Compound & Space group & Method & Volume [Å³ per atom] \\
\hline
Sc2RuIr & P4/mmm, tetragonal & AM05 & 16 \\